First-principles data

Compound  Symmetry  System  Method  Remark  Result  measured
Al3As2Sb  Imm2  -  PBE  doubtful: it includes the strain energy of another functional's geometry  formation energy -0.36 eV per atom  -
Ga2AlP3  I-4m2  using the Ga2AlAs3 cell parameters  PBEsol  -  shear modulus (Hill average) 45.00 GPa; Young's modulus (Hill average) 102.8 GPa; elastic constant C11 113.3 GPa; elastic constant C12 5.33 GPa; elastic constant C13 25.25 GPa  -
In2NSb  R3m  -  PBEsol  -  volume 23.4 Å³ per atom  -
ordered Nb0.5Ta0.5C  P4/mmm  -  PBE  -  density of states within about 0.2 eV of the Fermi level 0.338 states/eV per atom; mean Fermi velocity 8.470 10⁵ m/s  -
ordered In0.5Ga0.5S0.5Te0.5  Pm  -  PBE  -  formation energy -0.39 eV per atom  -
PbSeO3  -  nanosheet, biaxial strain ε∥ = +1.5%  PBE0@PBE  -  calculated smallest direct gap 5.712 eV  -
HfCl4  P2/c  -  optB88-vdW  doubtful: it includes the strain energy of another functional's geometry  formation energy -2.13 eV per atom  formation enthalpy = -991.9 kJ/mol (298 K)
ordered Ge0.75Si0.25  P-4m2  +3% [100]/[001] shear strain  GFN1-xTB (tight binding)  without LO-TO splitting  highest zone-center phonon 326 cm⁻¹  -